At the PBE0-D3(BJ) level, the gas-phase reaction MgCp2(NH2Me) → MgCp2 + MeNH2 (remark: not checked against measurements) shows a bond dissociation energy at 298 K (as an enthalpy) of 49.8 kJ/mol and an entropy change of the reaction at 298 K and 1 bar of 138 J/(mol K).
At the r2SCAN+rVV10 level, the reaction Si-Si + H2 → Si-H + H-Si of one molecule with one Si-Si bond in hydrogenated amorphous silicon (a-Si:H) containing 10% hydrogen (H12Si108 supercell) (for one 2.36 Å bond taken as typical, between an attacked Si with 4 Si nearest neighbours and a leaving Si with 4, at 88°, 102° and 111° to the bond) (remark: not checked against measurements; a learned potential made the glass; some cells of the glass have a lower form) shows an encounter complex energy relative to the infinitely separated molecule and glass of 0.45 eV.
At the r2SCAN+rVV10 level, the reaction [C6H5N]H* + RuO4 → [C6H5N]ORuO2(OH)* at a full inhibitor layer of aniline (bound by aniline → C6H6N* + ½ H2; 5.4 per nm²), less one molecule per cell, on clean (111) surface of copper (slab cell with a surface area of 1.48 nm²) shows a QTAIM charge of the reacting C atom at the transition state of 0.03 e and a QTAIM charge of the reacting H atom at the transition state of 0.26 e.
According to rev-vdW-DF2 on r2SCAN+rVV10 geometries, the reaction Si-N + HF → Si-F + H-N of one molecule with one Si-N bond in Si4O5N2 (amorphous) (cleavage of one typical 1.71 Å bond between the attacked Si (bonded to 1 O, 3 N) and N (bonded to 3 Si, at 113° and 119° to the cleaved bond)) (remark: barely checked against measurements; a learned potential made the glass; probably about 0.2 eV too low, to judge by coupled cluster on molecules; the attacked bond doesn't fully break) has an ETS (vs. free gas + empty glass) of 1.06 eV and a ΔE‡ relative to the molecule's lowest minimum beside the bond of 1.50 eV.